r2SCAN+rVV10 gives KOs2O5F in I41md a calculated bandgap of 0.21 eV. HSE06 gives SnClF in Pnma a calculated bandgap of 4.24 eV.